DFT results

1. Ir(111), with a quarter layer of O in fcc hollows (2×2), surface Ir atom (bonded to O and 9 Ir; 1.2 Å below the surface's top heavy atom; one of 12 alike): r2SCAN on r2SCAN+rVV10 geometries ground-state Bader charge of Ir 0.22 e, net Bader charge of the core-ionized iridium atom, core-hole charge included 0.05 e
2. ionizing electron–Co(CO)<sub>2</sub>(NO)(PH<sub>3</sub>) collision in the gas phase that yields the Co(CO)(NO)(PH<sub>3</sub>) cation, a neutral CO fragment and 2 free electrons: B2GP-PLYP-D3(BJ)//ωB97X-D3(BJ) (remark: not checked against measurements) thermodynamic threshold (T = 0 K) 8.31 eV
3. amorphous phase of In-Ga-Zn-O with 1:1:2 cation stoichiometry, In atom (with a share of the trapped electrons; neighbours O at 2.08, 2.26, 2.32 and 2.40 Å; nearest metal Zn at 2.64 Å; 3.47 Å from the defect) at interstitial H (charge -1; as a hydroxyl; nearest metals Zn at 2.3 Å, Zn at 2.4 Å, In at 2.5 Å, Ga at 2.6 Å and Ga at 2.8 Å): r²SCAN (remark: not checked against measurements; a learned potential made the glass; it may ionize in a larger cell; metals trap two of the electrons, and in HSE06 such forms are almost never as stable as charge +1; without the cell's charged background, about 0.2 eV higher per unit of positive charge; with the core hole its sign may differ) initial-state contribution to the In 1s binding energy shift from the average over In atoms in the defect-free film -0.23 eV, ΔE<sub>B</sub>(In 1s, initial state) with respect to the same site in the defect-free cell 0.00 eV
4. am-InGaZnO<sub>4</sub>, O atom (bonded to 2 Ga and 1 Zn; 3.51 Å from the defect) at an O vacancy holding two H (charge +2; as one H on metal and a hydroxyl; the missing O was bonded to 2 Ga and 1 Zn; nearest metals Ga at 1.8 Å, Ga at 1.9 Å, Zn at 2.5 Å, Zn at 3.9 Å and Ga at 3.9 Å): r²SCAN (remark: not checked against measurements; a learned potential made the glass; without the cell's charged background, about 0.2 eV higher per unit of positive charge; with the core hole its sign may differ) initial-state contribution to the O 1s binding energy shift from the average over O atoms in the defect-free film 0.37 eV, ΔE<sub>B</sub>(O 1s, initial state) with respect to the same site in the defect-free cell 0.06 eV
5. methylated amorphous SiO2 (a model of SiOCH), with 2.8 Si-CH3 and 1.4 OH per nm², reaction O-H* + Si2H6 → O-SiH2(SiH3)* + H2, 1.45 nm² cell: optB88-vdW//r2SCAN+rVV10 (remark: not checked against measurements; one patch of a glass that a learned potential made; the slab may have a lower form) reaction energy with the products still adsorbed, referenced to the separated reactants -1.26 eV, overall energy change of reaction from isolated reactants to isolated products -1.19 eV, gaseous product desorption energy 0.07 eV
6. Co at the Σ9 (114)[1-10] symmetric tilt grain boundary in fcc Cu, substituting for Cu, 3.69 solute atoms per nm²: PBEsol + Landauer transport (remark: the same calculation in r2SCAN missed its lab check on pure metals' clean boundaries; a lower structure may exist; the solute hardly binds there; the solute's site lies off the boundary plane; the functionals differ widely on the added resistance; what a magnetic solute adds depends strongly on the functional; may not be converged) RA_↑ 0.278 fΩ m², spin-down resistance-area product 1.07 fΩ m²
7. a-HfO<sub>2</sub> (6.7 OH/nm²), reaction [I]* + HfCl4 → Cl* + [I]HfCl3* at a full inhibitor layer of iodoethane (bound by EtI → C2H5* + I*; 1.7 per nm²), less one molecule per cell,, supercell area 1.19 nm², p<sub>gas</sub> = 10 Pa: transition-state theory on optB88-vdW//r2SCAN+rVV10 (remark: not checked against measurements; one patch of a glass that a learned potential made; with estimated vibrations) common logarithm of the forward reaction rate coefficient (per second, from the adsorbed state) at 250 °C -6.0
8. dissociative electron attachment to gas-phase SOF<sub>3</sub> yielding F⁻ and SOF<sub>2</sub>: r2SCAN-D4//ωB97X-D3(BJ) (remark: not checked against measurements) thermodynamic threshold (T = 0 K) -1.96 eV
9. the reaction CH3CH(CH3)NC(CH3)NC(CH)CH3* → CH3CH(CH3)NC(CH3)N* + CH3CCH* on Co/Si-terminated CoSi(100): harmonic transition-state theory on RPBE//rev-vdW-DF2 log10 of the forward rate constant in s⁻¹ at 200 °C 9.3, log10 of the forward rate constant in s⁻¹ at 300 °C 10.1, log10 of the forward rate constant in s⁻¹ at 400 °C 10.6, log10 of the reverse rate constant in s⁻¹ at 300 °C, per site at unit coverages 4.9
10. gaseous InH3(SMe2), name: (dimethyl sulfide)trihydridoindium: ωB97M-V//ωB97X-D3(BJ) S 3p weight in the excess-electron MO of the fragmented anion 84 %, H 1s weight in the excess-electron MO of the fragmented anion 13 %, root-mean-square (RMS) radius of the attached electron's orbital in the fragmented anion 1.8 Å
11. bare α-Al2O3(0001), C atom (bonded to 3 H and O) of intact adsorbed SiMe3(OMe), coverage 0.73 per nm²: r2SCAN+rVV10 (remark: at best metastable, as a reacted form is lower) d_C-H 1.09 Å, d_C-O 1.46 Å, height relative to the topmost heavy atom of the surface before adsorption 2.7 Å
12. amorphous phase of In-Ga-Zn-O with 3:1:2 cation stoichiometry, Zn atom (with a share of the trapped electrons; neighbours O at 1.98, 1.99 and 2.04 Å; nearest metal Ga at 2.42 Å; 2.37 Å from the defect) at interstitial H (charge -1; as a hydroxyl; nearest metals Zn at 2.4 Å, Zn at 2.4 Å, Zn at 2.5 Å, In at 2.8 Å and In at 2.9 Å): r²SCAN (remark: a learned potential made the glass; metals trap two of the electrons, and in HSE06 such forms are almost never as stable as charge +1) sphere-projected s population difference for the same atom (defective minus defect-free) 0.06
13. In_Sn in free-standing monolayer 1T-SnS<sub>2</sub>: r2SCAN+rVV10 (remark: such values missed their lab check) ε(+/-) − E<sub>v</sub> 0.50 eV, E<sub>c</sub> − ε(+/-) 1.45 eV, defect level ε(+1/-1) with respect to the vacuum level -6.61 eV
14. SiO2 on Si(001) under 1.5% biaxial tension, interstitial H (charge +1; 0.4 Å into the amorphous SiO2 from the interface; nearest its centre are H at 0.0 Å, Si at 1.5 Å and O at 2.4 Å) in a stack: PBEsol on HSE06 geometries (remark: atoms' shifts narrowly missed their lab check; one small model of the interface; includes a wider rearrangement of the stack) defect-induced initial-state Si 2p core-level shift for one atom 1.5 Å from the defect center 0.60 eV, defect-induced initial-state O 1s core-level shift for one atom 2.4 Å from the defect center 0.69 eV, defect-induced initial-state O 1s core-level shift for one atom 2.5 Å from the defect center 0.64 eV, defect-induced initial-state O 1s core-level shift for one atom 2.6 Å from the defect center 2.39 eV, defect-induced initial-state O 1s core-level shift for one atom 2.7 Å from the defect center 0.46 eV, defect-induced initial-state O 1s core-level shift for one atom 3.0 Å from the defect center 0.40 eV
15. CuAl2 [I4/mcm], free-standing 1.84 nm thick (110) film, 17 atomic layers, both faces Al-terminated and cut 1.35 Å above the next Al layer, with 4.9 H atoms/nm² adsorbed in an ordered layer on the top face, 300 K, current along [001]: RPBE on rescaled r2SCAN geometries (remark: not checked against measurements) Sharvin conductance per unit width 17.5 G₀/nm, ballistic electrical conductance divided by cross-section area 0.722 ×10¹⁵ S/m², Sharvin conductance per unit area relative to the bulk value 0.639, conductivity ratio σ/σ<sub>bulk</sub> assuming equal, constant relaxation times 0.455, ballistic conductance ratio G/G<sub>clean</sub> (same crystallographic direction) 0.833
16. cubic Ag [Fm-3m], Nb substituting for Ag at the (111) coherent twin boundary: PBEsol on r2SCAN geometries (remark: not checked against measurements; this method finds another magnetic state) segregation energy at the site closest to the fault plane (negative = bound) 0.075 eV, E<sub>seg</sub> at the most stable site near the fault, negative for binding 0.015 eV
17. half-Heusler MgCuSb, r2SCAN-optimized geometry: HSE06 + Boltzmann transport with a constant mean free path (remark: the same calculation in r2SCAN missed its lab check) 295 K ordinary Hall coeff. (low field, − for electrons, + for holes) 5.36 ×10⁻¹⁰ m³/C
18. tetragonal P42/nmc Hf<sub>0.5</sub>Zr<sub>0.5</sub>O<sub>2</sub> with Gd substituting 6.25% of the cation sites and charge-compensating vacancies on 1.56% of the O sites, Hf<sub>15</sub>Zr<sub>15</sub>Gd<sub>2</sub>O<sub>63</sub> SQS supercell, one configuration, matched to the polar phase's (111) plane at +3% biaxial strain, own lowest-energy orientation: r2SCAN+rVV10 (remark: the tetragonal cell is distorted, and is tetragonal only on average) Born effective charge Z* of Gd (average) 4.02 e, Born effective charge Z* of Hf (average) 5.20 e, Born effective charge Z* of Zr (average) 5.30 e, Born effective charge Z* of O (average) -2.63 e
19. scandium-doped wurtzite AlN (25% of cation sites), (0001) film, -1% biaxial strain, one Al<sub>36</sub>Sc<sub>12</sub>N<sub>48</sub> SQS: DFT-LDA (remark: not checked against measurements) basal-plane static dielectric constant at fixed strain 9.28, clamped static relative permittivity along the c axis 11.94
20. gas-phase dissociative ionization e⁻ + SiEt(NMe2)2 → SiEt(NMe2) + NMe2⁺ + 2 e⁻: ωB97M-V//ωB97X-D3(BJ) (remark: not checked against measurements; a ground state's spin is unsure; the ion is taken intact, though it has a lower isomer) thermodynamic threshold (T = 0 K) 10.96 eV
21. pristine Al(111), Cl atom (bonded to Si, and to Al of the surface; one of 2 alike) of intact adsorbed SiH2Cl2, adsorbed at an areal density of 0.91/nm²: r2SCAN ΔSCF on r2SCAN+rVV10 geometries (remark: its lab check passed, but had no case like this; partly dissociated, with a bond stretched by over 18%; at best metastable, as a reacted form is lower) Cl 2p3/2 XPS peak position on a Fermi-referenced binding-energy scale calibrated with one measured line 198.85 eV
22. gas-phase reaction SiI<sub>2</sub>⁻ → SiI⁻ + I: ωB97M-V//ωB97X-D3(BJ) (remark: not checked against measurements) dissociation energy (T = 0 K) 3.11 eV
23. gaseous CF3CHO⁺, doublet, cation of: trifluoroacetaldehyde: ωB97X-D3(BJ) zero-point energy 0.842 eV, lowest harmonic vibrational frequency 28 1/cm, max. harmonic vib. freq. 2976 1/cm
24. gaseous IrCp(CO)(N2), name: carbonyl(cyclopentadienyl)(dinitrogen)iridium: ωB97X-D3(BJ) shortest Ir–C bond length (central atom to ligand) 1.848 Å, largest Ir–C separation between centre and ligand 2.289 Å, distance from central Ir to ligand N 1.948 Å, C–Ir–Cg angle (Cg = Cp ring centroid) 136 deg, C–Ir–N angle 90 deg, Cp–Ir–N bond angle 133 deg